DD-RSH-CAM run on Al7BN8 [Cm, No. 8], Ir substituting for B (Ir_B), an ordered alloy finished: ZPL (h⁺ capture at q = -1) = 3.32 eV, Franck-Condon shift dFC for capture of a hole by a center of charge -1 = 0.96 eV, mean phonon energy ħω for hole capture at q = -1 = 69 meV, S (Huang–Rhys, lower bound) for h⁺ capture at q = -1 = 14.1, ΔEb (classical, nonradiative hole capture, q = -1) = 1.44 eV, free-to-bound emission peak (radiative hole capture, initial q = -1) = 2.36 eV
DD-r2SCAN run on beta-gallium sesquioxide, Cd substituting for Ga (Cd_Ga), on the Ga site with 6 O neighbours at a mean 2.00 Å, net spin 1 μB at charge 0 and 0 μB at charge -1 (remark: the host also self-traps holes; such values missed their lab check) finished: emission bandwidth at 0 K for hole capture by a center of charge -1 = 0.42 eV
r2SCAN+rVV10 run on rock-salt lead monoselenide [Fm-3m, No. 225], Ge substituting for Pb (Ge_Pb) finished: QTAIM charge of the Ge atom with the defect in the 0 charge state = 0.73 e
HSE06 hybrid DFT run on monoclinic zirconium(IV) oxide [P2_1/c, No. 14], Nb substituting for Zr (Nb_Zr), charge -1, spin 1, about C1 symmetry, nucleus: Nb with 7 O at 2.11 to 2.28 Å, part of the defect and with the most spin (remark: not checked against measurements; the sign means little, as η is near 1) finished: ⁹³Nb quadrupolar coupling constant (CQ) = 42.6 MHz, EFG asymmetry (Vxx − Vyy)/Vzz = 0.92
HSE06 on r2SCAN geometries run on gallium monophosphide [F-43m, No. 216], nickel on the gallium sublattice at the P-core 30° Shockley partial dislocation, Burgers vector 1/6⟨112⟩, line along ⟨110⟩, glide plane (111), core structure: glide set, with its core atoms paired along the line, one defect per 15.4 Å of line (remark: not checked against measurements; one charge is missing in this method; includes the potential of a charged line, which depends on the cell) finished: charge transition level ε(0/-2) at the dislocation core, relative to the bulk VBM = 0.54 eV
rev-vdW-DF2 run on Si2H6(ads) → 2 SiH3(ads) on Ru(0001) with 5.9 preadsorbed Cl atoms per nm², 1.02 nm² cell (remark: not checked against measurements; an adsorbate has partly split; it may split as it lands) finished: reaction energy relative to isolated adsorbed species, without coadsorbate interactions = -0.85 eV
r2SCAN meta-GGA run on InGaZnO4 quenched into the amorphous state at 3 K ps⁻¹, O atom (bonded to 2 Ga and 2 Zn; 3.17 Å from the defect) at an O vacancy (charge +2; the missing O was bonded to 2 In and 1 Ga; nearest metals Ga at 2.3 Å, In at 2.5 Å, Zn at 2.6 Å, In at 2.9 Å and Zn at 3.2 Å) (remark: not checked against measurements; a learned potential made the glass; includes a lasting rearrangement of the glass; without the cell's charged background, about 0.2 eV higher per unit of positive charge; with the core hole its sign may differ) finished: O 1s binding energy shift without final-state effects, relative to the O average in the defect-free film = 0.22 eV, O 1s binding energy shift in the initial-state approximation, relative to the same atom without the defect = 0.09 eV
r2SCAN meta-GGA run on Ag-doped Σ5 (210)[001] symmetric tilt grain boundary in bcc W, 1.11 solute atoms per nm² (remark: this method missed its lab check) finished: E_seg at the most stable site (reference: most stable site in bulk W, negative = bound) = -1.49 eV